Simulation summary

At the LAK level, cubic CoRuAl (F$\bar{4}$3m) shows a magnetic moment per atom of 0.96 μ_B/atom. At the LDA level, trigonal ordered HfSe$_{1.5}$Te$_{0.5}$ (P$\bar{3}$m1) (remark: doubtful: it includes the strain energy of another functional's geometry) shows a formation energy per atom of -1.18 eV/atom.